YCdSbTe in P3m1, temperature: 900, bands: hse06, carriers: holes, doping: 19 by AMSET without the carriers' screening of phonons (r2SCAN's bands fitted to HSE06's, with spin-orbit coupling) -> AMSET thermopower at 900 K for 10¹⁹ cm⁻³ hole doping 347 uV/K, p-type PF_max (AMSET, 900 K) 16.0 μW/(cm K²), AMSET best-axis power factor S²σ at optimal hole doping at 900 K 17.4 μW/(cm K²), best-to-worst-axis S²σ ratio at 900 K from AMSET, at the hole concentration that maximises the best-axis S²σ 1.3, peak p-type ZT at 900 K with an assumed lattice thermal conductivity 0.73
Na<sub>3</sub>HTe in Pm-3m, #221, temperature: 900, bands: hse06, carriers: holes, doping: 19 by AMSET without the carriers' screening of phonons (r2SCAN's bands fitted to HSE06's, with spin-orbit coupling) -> AMSET thermopower at 900 K for 10¹⁹ cm⁻³ hole doping 640 uV/K, p-type PF_max (AMSET, 900 K) 10.2 μW/(cm K²), AMSET best-axis power factor S²σ at optimal hole doping at 900 K 10.2 μW/(cm K²), best-to-worst-axis S²σ ratio at 900 K from AMSET, at the hole concentration that maximises the best-axis S²σ 1.0, peak p-type ZT at 900 K with an assumed lattice thermal conductivity 0.76
silicon dicarbide in R-3m, #166, temperature: 900, bands: hse06, carriers: holes, doping: 19 by AMSET without the carriers' screening of phonons (r2SCAN's bands fitted to HSE06's, with spin-orbit coupling) -> AMSET thermopower at 900 K for 10¹⁹ cm⁻³ hole doping 405 uV/K, p-type PF_max (AMSET, 900 K) 26.7 μW/(cm K²), AMSET best-axis power factor S²σ at optimal hole doping at 900 K 38.6 μW/(cm K²), best-to-worst-axis S²σ ratio at 900 K from AMSET, at the hole concentration that maximises the best-axis S²σ 1.9, peak p-type ZT at 900 K with an assumed lattice thermal conductivity 1.27
GaSe3 in P-1, temperature: 900, bands: hse06, carriers: holes, doping: 19 by AMSET without the carriers' screening of phonons (r2SCAN's bands fitted to HSE06's, with spin-orbit coupling) -> AMSET thermopower at 900 K for 10¹⁹ cm⁻³ hole doping 446 uV/K
CdZnAs<sub>4</sub> in F222, #22, temperature: 900, bands: hse06, carriers: holes, doping: 19 by AMSET without the carriers' screening of phonons (r2SCAN's bands fitted to HSE06's, with spin-orbit coupling) -> AMSET thermopower at 900 K for 10¹⁹ cm⁻³ hole doping 504 uV/K, p-type PF_max (AMSET, 900 K) 38.2 μW/(cm K²), AMSET best-axis power factor S²σ at optimal hole doping at 900 K 46.7 μW/(cm K²), best-to-worst-axis S²σ ratio at 900 K from AMSET, at the hole concentration that maximises the best-axis S²σ 1.6, peak p-type ZT at 900 K with an assumed lattice thermal conductivity 1.68
SnGeTe2 in R3m by AMSET without the carriers' screening of phonons (r2SCAN's bands fitted to HSE06's, with spin-orbit coupling) -> AMSET thermopower at 900 K for 10¹⁹ cm⁻³ hole doping 350 uV/K, intrinsic hole–polar-phonon scattering rate at 900 K 69.1 per ps, polar optical phonon (POP) fraction of intrinsic hole scattering at 900 K 56 %, p-type conductivity at p = 10¹⁹ cm⁻³ and 900 K (AMSET) 99 S/cm
BaAgSb in P6<sub>3</sub>/mmc, #194, temperature: 900, bands: hse06, carriers: holes, doping: 19 by AMSET without the carriers' screening of phonons (r2SCAN's bands fitted to HSE06's, with spin-orbit coupling) -> AMSET thermopower at 900 K for 10¹⁹ cm⁻³ hole doping 192 uV/K, p-type PF_max (AMSET, 900 K) 9.8 μW/(cm K²), AMSET best-axis power factor S²σ at optimal hole doping at 900 K 13.4 μW/(cm K²), best-to-worst-axis S²σ ratio at 900 K from AMSET, at the hole concentration that maximises the best-axis S²σ 5.0, peak p-type ZT at 900 K with an assumed lattice thermal conductivity 0.41
Pb<sub>2</sub>SeS in R-3m, #166, temperature: 900, bands: hse06, carriers: holes, doping: 19 by AMSET without the carriers' screening of phonons (r2SCAN's bands fitted to HSE06's, with spin-orbit coupling) -> AMSET thermopower at 900 K for 10¹⁹ cm⁻³ hole doping 238 uV/K, p-type PF_max (AMSET, 900 K) 26.3 μW/(cm K²), AMSET best-axis power factor S²σ at optimal hole doping at 900 K 28.2 μW/(cm K²), best-to-worst-axis S²σ ratio at 900 K from AMSET, at the hole concentration that maximises the best-axis S²σ 1.0